At the ωB97X-D3(BJ) level, gaseous SnF4(OH2) (name: aquatetrafluorotin) shows a largest fluorine–tin–oxygen bond angle of 174 deg.